Simulation summary

Ac2 Cs3 Se6 Tm1 [C2/m] | r2SCAN+rVV10 | me*[010] 0.49 mₑ | electron effective mass perpendicular to the bc plane 0.50 mₑ | electron m* (∥ c) 0.59 mₑ
La4 Si1 Zn3 [P4/mmm] | DFT (r2SCAN) | small-sphere absorption in water over the 400–700 nm range 18 μm²/μm³ | small-sphere absorption in water over the 700–1350 nm range 5.1 μm²/μm³
Ba6 In1 Zn2 [Immm] | DFT (r2SCAN) | average Bader charge of Ba 0.86 e | average Bader charge of Zn -1.32 e | average Bader charge of In -2.10 e
Cu2 La1 O2 Pu1 S2 [P4mm] | DFT (r2SCAN) | volume per atom 16.4 Å³/atom